{"formula": "rhombohedral ordered Cd₀.₅Hg₀.₅Te(112̄0) surface", "sg": "R3m, rhombohedral", "case": "film 4.6 angstroms in thickness", "xc": "CHGNet 0.3.0 (machine-learned potential)", "γ_surf [J m-2]": 0.0}
{"formula": "trigonal Ti₂NCl(101̄0) surface", "sg": "P3̄m1, trigonal", "case": "film 5.3 angstroms in thickness", "xc": "PBE", "remark": "doubtful: it includes the strain energy of another functional's geometry", "γ_surf [J m-2]": 0.2}
{"formula": "IrCo", "sg": "R-3m", "case": "(11-20) surface, 9.2 Å film", "xc": "LDA", "γ_surf [J m-2]": 3.3}
{"formula": "B2 YAu", "sg": "Pm-3m", "case": "(110) surface, 7.6 Å film", "xc": "PET-OMAD-S (machine-learned potential)", "γ_surf [J m-2]": 1.0}
{"formula": "Si2N2O", "sg": "Cmc21", "case": "(110) surface, 14.1 Å film", "xc": "PBEsol", "γ_surf [J m-2]": 1.9}
{"formula": "monoclinic Co₃Se₄(001) surface", "case": "film 5.3 angstroms in thickness", "xc": "SevenNet-0 (machine-learned potential)", "γ_surf [J m-2]": 0.5}
{"formula": "In2BrI", "sg": "Amm2", "case": "(010) surface, 9.3 Å film", "xc": "WC", "remark": "doubtful: it includes the strain energy of another functional's geometry", "γ_surf [J m-2]": 0.1}
{"formula": "monoclinic ordered W₀.₅Mo₀.₅(001) surface", "sg": "P2₁/m, monoclinic", "case": "film 20.7 angstroms in thickness", "xc": "PBE", "γ_surf [J m-2]": 3.0}
{"formula": "tetragonal ordered RbCl₀.₅Br₀.₅(110) surface", "sg": "P4/mmm, tetragonal", "case": "film 5.8 angstroms in thickness", "xc": "PBE", "γ_surf [J m-2]": 0.1}
{"formula": "orthorhombic TaW(010) surface", "sg": "Cmmm, orthorhombic", "case": "film 13.7 angstroms in thickness", "xc": "PBE", "remark": "doubtful: it includes the strain energy of another functional's geometry", "γ_surf [J m-2]": 2.8}
{"formula": "trigonal W₂Ag(112̄0) surface", "sg": "P3̄m1, trigonal", "case": "film 4.6 angstroms in thickness", "xc": "LDA", "remark": "doubtful: it includes the strain energy of another functional's geometry", "γ_surf [J m-2]": 2.7}
{"formula": "tetragonal ordered Hf₀.₅Zr₀.₅O₂(100) surface", "sg": "I4̄m2, tetragonal", "case": "film 6.0 angstroms in thickness", "xc": "optB88-vdW", "remark": "doubtful: it includes the strain energy of another functional's geometry", "γ_surf [J m-2]": 1.2}